First-principles data

gaseous Re(Me)4O, from the crystal, s.g. C2/c, 2 f.u./primitive cell | r2SCAN on an unrelaxed geometry taken from a crystal | ΔE(S = 1/2 → S = 3/2) 421 kJ/mol